First-principles data

Formula  Space group  Case  Theory  Remark  Dissolution energy of V with elemental bulk V and Mo as reference states [eV]
hexagonal MoC  P-6m2  molybdenum-site vanadium  RPBE on r²SCAN geometries  not checked against measurements  0.07